Computed values

Formula & Space group & Case & Functional & Lowest zone-center optical phonon frequency (negative if imaginary) [cm⁻¹] \\
\hline
trichromium silicide (Cr3Si) & Pm-3n, cubic & -2% (111) biaxial strain & PET-OMAD-S (machine-learned potential) & 221.9 \\
CaAl2S4 & R-3m & - & rVV10 & 57.47 \\